1. polar Pca2₁ phase of HfO$_{2}$ with 6.25 cat.% Lu and 6.25 cat.% Nb, fully relaxed, one Hf$_{28}$Lu$_{2}$Nb$_{2}$O$_{64}$ SQS, lowest unconstrained polarization switching pathway found for 32 f.u.: r²SCAN+rVV10 volume per cation site at the transition state 32.94 Å³, theoretical E$_{gap}$ (at the transition state) 3.5 eV
2. a-InGaZnO$_{4}$ model prepared by cooling at 3 K/ps, O atom (neighbours Ga at 1.94 Å (which has 5 O), Ga at 1.99 Å (5 O), In at 2.24 Å (5 O), In at 2.30 Å (6 O); 1.74 Å from the defect) at an O vacancy (charge +2; the missing O was bonded to 3 Ga; nearest metals Ga at 1.7 Å, Ga at 2.1 Å, Ga at 2.7 Å, Ga at 2.7 Å and In at 3.3 Å): r²SCAN with half a core hole (remark: such values missed their lab check; a learned potential made the glass; includes a lasting rearrangement of the glass) O K-edge absorption onset shift relative to the same atom without the defect 0.34 eV, O K-edge XAS centroid shift vs. the same atom in the defect-free structure 0.10 eV
3. amorphous In-Ga mixed oxide with a molar In-to-Ga ratio of 1:5, O atom (bonded to 3 Ga; 3.99 Å from the defect) at an O vacancy holding one H (charge +1; as H on metal; the missing O was bonded to 1 In and 2 Ga; nearest metals Ga at 1.8 Å, In at 2.2 Å, Ga at 2.3 Å, Ga at 3.4 Å and Ga at 3.7 Å): DFT (r2SCAN) (remark: not checked against measurements; a learned potential made the glass; without the cell's charged background, about 0.2 eV higher per unit of positive charge; with the core hole its sign may differ) initial-state O 1s core-level binding energy shift relative to the O average in the defect-free film 0.72 eV, initial-state ΔBE(O 1s) vs. the same atom without the defect 0.06 eV
4. gas-phase metathesis MoOF$_{4}$ + SiH$_{3}$N(CH$_{3}$)$_{2}$ → MoO(N(CH$_{3}$)$_{2}$)F$_{3}$ + SiH$_{3}$F: r²SCAN-D4//ωB97X-D3(BJ) (remark: not checked against measurements) ΔH$_{rxn}$ at 298 K -70.5 kJ mol⁻¹
5. zinc-blende SiGe (space group F-43m), vacancy of Si next to interstitial H, an ordered alloy, charge -1, spin 1, about C3v symmetry, nucleus: Ge with 3 Si at 2.40 to 2.43 Å and 1 H at 2.74 Å, with the most spin, mean of 3 alike: r²SCAN on HSE06 geometries (remark: the isotropic part lacks core polarization) isotropic ⁷³Ge hyperfine constant -96.3 MHz, ⁷³Ge anisotropic hf coupling A$_{aniso}$ (A∥ = A$_{iso}$ + 2A_aniso) -6.69 MHz
6. one N atom on free-standing monolayer h-BN with a single N vacancy, the relaxed defect's two sides differ, and one is called the upper: r²SCAN+rVV10 (remark: barely checked against measurements) E$_{b}$ (most stable site, vs. free atom, positive when bound) 12.73 eV, energy relative to ½ N2 (at its deepest site) -7.96 eV, energy relative to an adatom on the pristine sheet (at its deepest site) -12.55 eV
7. β-Si$_{3}$N$_{4}$(0001) with mixed NH$_{2}$ (6.0 per nm²) and NH (6.0 per nm²) termination, reaction N-H* + N-SiCl3* → (N)2SiCl2* + HCl (later ligand exchange; following N-H* + SiCl4 → N-SiCl3* + HCl; the grafted Si is bonded to one NH of the surface), periodic surface cell, 1.50 nm²: RPBE//r²SCAN+rVV10 (remark: r2SCAN+rVV10 missed its lab check on barriers) reaction barrier 2.53 eV, E$_{b}$,rev referenced to the adsorbed products 1.71 eV
8. H$_{2}$S adsorbed on the hydroxylated bixbyite Y$_{2}$O$_{3}$ (111) surface (3.1 bridging OH nm⁻²), molecular adsorption, coverage 0.52 nm⁻²: rev-vdW-DF2//r²SCAN+rVV10 (remark: not checked against measurements; at best metastable, as a reacted form is lower in r2SCAN+rVV10) adsorption energy, defined as E(adsorbate/surface) − E(surface) − E(free adsorbate) -0.59 eV
9. non-crystalline In–Ga–Zn oxide with [In]:[Ga]:[Zn] = 4:2:3, In atom (with a share of the trapped electrons; neighbours O at 2.13, 2.23, 2.26, 2.26 and 2.31 Å; nearest metal In at 2.75 Å; 2.09 Å from the defect) at an O vacancy holding one H (charge -1; as H on metal; the missing O was bonded to 3 In; nearest metals In at 1.4 Å, In at 2.1 Å, In at 2.3 Å, Zn at 2.9 Å and Zn at 3.3 Å): HSE06 on r²SCAN geometries (remark: such values missed their lab check, which had only other elements; a learned potential made the glass; it may ionize in a larger cell; metals trap two of the electrons, and in HSE06 such forms are almost never as stable as charge +1) indium-115 quadrupolar coupling C_Q 193 MHz, EFG asymmetry parameter η 0.35
10. non-crystalline In–Ga–Zn oxide with [In]:[Ga]:[Zn] = 3:1:1, O atom (bonded to 3 In at 2.03 to 2.10 Å), quenched, defect-free, sample ID 2: DFT (r2SCAN) (remark: such values missed their lab check; a learned potential made the glass) ¹⁷O quadrupolar coupling constant C_Q 4.94 MHz, EFG asymmetry parameter η 0.77
11. an isolated pair of neutral B and F atoms, lowest electronic state found, spin-unrestricted: scalar-relativistic r²SCAN expectation value of S² at a separation of 0.25 Å 2.00, expectation value of S² at a separation of 0.3 Å 2.00, expectation value of S² at a separation of 0.35 Å 2.00, expectation value of S² at a separation of 0.4 Å 0.76, expectation value of S² at a separation of 0.45 Å 0.00, expectation value of S² at a separation of 0.5 Å 0.00
12. 2H-MoS$_{2}$, carbon dopant on a sulfur site (CS), 2H polytype, at the measured lattice, charge 0, C3v symmetry, local vibrational mode: the 2nd highest of 2: hybrid DFT (HSE06) ν$_{harm}$ 606 cm⁻¹
13. Σ57 (445)[1-10] symmetric tilt grain boundary in CsCl-type RuAl: DFT (PBEsol) (remark: not checked against measurements) ideal work of separation 4.39 J m-2
14. GaAs, interstitial carbon atom ($\mathrm{C_{i}}$), charge +1, spin 1/2, about C2v symmetry, nucleus: As with 1 C at 1.92 Å and 3 Ga at 2.46 to 2.61 Å, 1.92 Å from the atom with the most spin, mean of 2 alike: hybrid DFT (HSE06) (remark: the isotropic part lacks core polarization; in a test radical the isotropic part was over 25% off the all-electron value) isotropic part of the ⁷⁵As hyperfine interaction -37.4 MHz, ⁷⁵As anisotropic hyperfine constant b (A∥ = a + 2b) -8.06 MHz
15. 4H-SiC, gold hopping between interstitial positions, path: the lowest for long-range travel within one plane, charge -1: DFT (PBEsol) (remark: not checked against measurements) activation energy for migration 1.53 eV
16. thermal ALD of IrSi on Si-terminated IrSi(011) (axes b < a < c) from Ir(Me-amd)(CO)2, then SiH4, then H2, doses: 10 Pa for 2 s then 100 Pa for 10 s then 100 Pa for 10 s, with 5 s purges, Me-amd: N,N'-dimethylacetamidinate: a mean-field microkinetic model on r²SCAN+rVV10//rev-vdW-DF2 (worse than guessing on published processes) (remark: this model missed its lab check; growth from the precursor alone may be false; the precursor already loosens a ligand as it lands; the model has no sink for the precursor's carbon, so any that stays limits growth; unlimited, CVD-like growth from an endless supply of gas, off the film's composition, with solid C favoured) net Ir atom uptake per ALD cycle at 400 °C 29 atoms/nm², net Si atom uptake per ALD cycle at 400 °C 48 atoms/nm²